Calculated properties

## orthorhombic CaYb₂O₄ [Pnma]
DFT (r2SCAN) results
Yb spin moment magnitude (with SOC): 0.85 μ_B
net spin moment μS from a spin-orbit calculation: 1.83 μB per formula unit

## monoclinic Tl₂UCl₆ [P2₁/c]
r2SCAN+U shifted to the HSE06 gap results
lowest photon energy with direct absorption coefficient α_dir ≥ 1 μm⁻¹: 4.50 eV
computed onset–gap separation (E_onset − E_gap): 1.23 eV
lowest photon energy with direct absorption coefficient α_dir ≥ 10 μm⁻¹: 5.12 eV
optical absorption coefficient for vertical transitions at a wavelength of 589 nm: 0.00 per μm
ideal solar conversion efficiency of a 0.5 micron thick PV cell without phonon-assisted absorption: 0.2 %

## rhombohedral Li₃SbSe₃ [R3c]
DFT (r2SCAN) results
hole effective mass in the ab plane: 1.6 m0
mh* along c: 1.2 m0

## triclinic C₄H₁₂N₂O₁₃Sr₂ [P1̄]
r2SCAN+rVV10 results
elastic tensor component C44: 8.2 GPa
elastic tensor component C55: 15.1 GPa
elastic tensor component C66: 8.9 GPa
elastic tensor component C14: -2.7 GPa
elastic tensor component C15: 2.8 GPa
elastic tensor component C16: 0.5 GPa

## monoclinic BaI₂·2H₂O [C2/c]
r2SCAN shifted to the HSE06 gap results
lowest photon energy with direct absorption coefficient α_dir ≥ 1 μm⁻¹: 4.94 eV
computed onset–gap separation (E_onset − E_gap): 0.12 eV
lowest photon energy with direct absorption coefficient α_dir ≥ 10 μm⁻¹: 5.49 eV
optical absorption coefficient for vertical transitions at a wavelength of 589 nm: 0.00 per μm
ideal solar conversion efficiency of a 0.5 micron thick PV cell without phonon-assisted absorption: 0.0 %

## rhombohedral Sr₃CdPdO₆ [R3̄c]
DFT (r2SCAN) results
splitting of the top two valence bands: 0.13 eV

## tetragonal Hf₄VIn₃ [P4/mmm]
DFT (r2SCAN) results
mean Bader basin volume V_Bader of Hf: 18.9 Å³
mean Bader basin volume V_Bader of V: 16.5 Å³
mean Bader basin volume V_Bader of In: 24.8 Å³

## monoclinic Rb₆IBr₅ [C2/m]
r2SCAN+rVV10 results
average electron effective mass: 0.38 m0